* LiAg(10-10) [P6$_{3}$/mmc], 10.2 Å slab: PW91 specific surface energy 0.77 J/m2
* ReMo$_{3}$S$_{3}$Se$_{2}$Te$_{3}$ [Cm]: PBE+D3(BJ) ρ$_{calc}$ 7.609 g cm⁻³, mean nearest-neighbor separation 2.497 angstrom, a-axis length 26.54 angstrom, length of lattice vector b 3.268 angstrom, unit-cell edge length c 5.654 angstrom, β (conventional cell) 98.62 °
* thortveitite-type In$_{2}$Si$_{2}$O$_{7}$(110), 5.1 Å slab: LDA conduction band minimum below the vacuum level 5.44 eV
* Fe$_{2}$CoNi$_{2}$ [Cm], Mn substituting for Fe (Mn$_{Fe}$) (next to 2 Co, 4 Fe and 6 Ni), Mn doping level: 7.14%: PBE (remark: doubtful: the average over energy may be far from the value at the Fermi level itself, and can even change the other way) mean density of states in a window of roughly ±0.4 eV centred on E$_{F}$ 1.064 states/eV per atom
* GaAl4P5 [I-4], (100) surface, 4.4 Å film: SevenNet-0 (machine-learned potential) specific surface energy 1.00 J/m2
* ω-Zr [P6/mmm]: LDA mean density of states in a window of roughly ±0.4 eV centred on E$_{F}$ 1.029 states/eV per atom
* PbSnI4 [R-3m], Te substituting for I (next to 3 Pb), 6.25% Te: LDA (remark: doubtful) cell spin magnetic moment 0.000 μB, largest local magnetic moment (spin contribution) 0.000 μB
* wurtzite MgTe, neutral missing Mg atom (V$_{Mg}$), -0.75% biaxial strain in the (0001) plane, 36-atom supercell: PBEsol+D3 theoretical largest energy gap near the Fermi level 2.178 eV, theoretical gap between the highest occupied and lowest unoccupied levels 0.000 eV [expt.: undoped MgTe (β, wurtzite, P63mc): band gap = 3.49 eV (direct)]